Calculated properties

BaCu2Si (Pmmn) was studied in PBEsol (remark: without LO-TO splitting), where its highest phonon wavenumber at q = 0 (without LO–TO splitting) equals 322 cm-1. Fe4Co4PtNi (Amm2) was studied in PBEsol (remark: without LO-TO splitting), where its highest phonon wavenumber at q = 0 (without LO–TO splitting) equals 301 cm-1. Zr3Ni (Cmcm) was studied in SevenNet-0 (machine-learned potential) (remark: without LO-TO splitting), where its highest phonon wavenumber at q = 0 (without LO–TO splitting) equals 175 cm-1. Within EAM (force field), PdNi4Cu4 (I4/mmm) (remark: without LO-TO splitting) is found to have a highest phonon wavenumber at q = 0 (without LO–TO splitting) of 267 cm-1. Zr3Ru2Si4 (C2/m) was studied in PET-MAD-S 1.6 (machine-learned potential) (remark: without LO-TO splitting), where its highest phonon wavenumber at q = 0 (without LO–TO splitting) equals 437 cm-1. Within SevenNet-0 (machine-learned potential), NiV2O6 (Amm2) (remark: without LO-TO splitting) is found to have a highest phonon wavenumber at q = 0 (without LO–TO splitting) of 1004 cm-1. Y3Cu2Zn4 (C2/m) was studied in MACE-MPA-0 (machine-learned potential) (remark: without LO-TO splitting), where its highest phonon wavenumber at q = 0 (without LO–TO splitting) equals 172 cm-1. Within PBEsol, Co3PdNi2 (P4/mmm) (remark: without LO-TO splitting) is found to have a highest phonon wavenumber at q = 0 (without LO–TO splitting) of 270 cm-1. Mg3HfTi2N6 (C2/m) was studied in PBEsol (remark: without LO-TO splitting), where its highest phonon wavenumber at q = 0 (without LO–TO splitting) equals 691 cm-1. Within PBEsol, Zr2Co2Sn (P4/mbm) (remark: without LO-TO splitting) is found to have a highest phonon wavenumber at q = 0 (without LO–TO splitting) of 237 cm-1. VCu3O6 (Cmc21) was studied in PBEsol (remark: without LO-TO splitting), where its highest phonon wavenumber at q = 0 (without LO–TO splitting) equals 916 cm-1. Within PET-MAD-S 1.6 (machine-learned potential), Ag4Zn5Al (P4/mmm) (remark: without LO-TO splitting) is found to have a highest phonon wavenumber at q = 0 (without LO–TO splitting) of 235 cm-1. Within PBEsol, RbNiInCl6 (P312) (remark: without LO-TO splitting) is found to have a highest phonon wavenumber at q = 0 (without LO–TO splitting) of 274 cm-1. Within PBEsol, IrCo4Ni2 (R3m) (remark: without LO-TO splitting) is found to have a highest phonon wavenumber at q = 0 (without LO–TO splitting) of 295 cm-1. Within PET-OMat-S (machine-learned potential), Li3Tl2Br5 (C2/m) (remark: without LO-TO splitting) is found to have a highest phonon wavenumber at q = 0 (without LO–TO splitting) of 323 cm-1. Within PBEsol, Ag2CuSbSe4 (I-42m) (remark: without LO-TO splitting) is found to have a highest phonon wavenumber at q = 0 (without LO–TO splitting) of 203 cm-1. Co3NiCu3 (R3m) was studied in PBEsol (remark: without LO-TO splitting), where its highest phonon wavenumber at q = 0 (without LO–TO splitting) equals 290 cm-1. Within PET-OMat-S (machine-learned potential), NbIrIn (P-62m) (remark: without LO-TO splitting) is found to have a highest phonon wavenumber at q = 0 (without LO–TO splitting) of 216 cm-1. LaYAgAl (P4mm) was studied in SevenNet-0 (machine-learned potential) (remark: without LO-TO splitting), where its highest phonon wavenumber at q = 0 (without LO–TO splitting) equals 191 cm-1. Within PET-MAD-S 1.6+D3(BJ) (machine-learned potential), ordered Sn0.5Ge0.5S0.75Se1.25 (Pm) (remark: without LO-TO splitting) is found to have a highest phonon wavenumber at q = 0 (without LO–TO splitting) of 331 cm-1. Within MEAM (force field), Mn2FeNi (I-4m2) (remark: without LO-TO splitting) is found to have a highest phonon wavenumber at q = 0 (without LO–TO splitting) of 238 cm-1. RaGaAs (P3m1) was studied in PBEsol (remark: without LO-TO splitting), where its highest phonon wavenumber at q = 0 (without LO–TO splitting) equals 166 cm-1. ordered Mg0.25Hg0.75S0.75Se0.25 (R3m) was studied in PBEsol (remark: without LO-TO splitting), where its highest phonon wavenumber at q = 0 (without LO–TO splitting) equals 338 cm-1. Within PBEsol, VW2GeSi5 (Fmm2) (remark: without LO-TO splitting) is found to have a highest phonon wavenumber at q = 0 (without LO–TO splitting) of 426 cm-1.